Calculated properties

Task: estimate the r²SCAN+rVV10 result for the band of the rock of CH3 bonded to Si (mixed with the antisymmetric Si-C stretch of CH3 bonded to Si; the 3rd highest in wavenumber of 3 such; one mode per cell) at the reacting site before the step O-SiMe3* + BCl3 → O-BCl2* + SiMe3Cl (earlier: SiMe3(NMe2) binds at O-H and loses NMe2 as HNMe2) on α-cristobalite SiO2(101) with 4.9 single silanols per nm² (1.6 nm² cell).
Answer: relative weight of the specified vibration in the band 46 %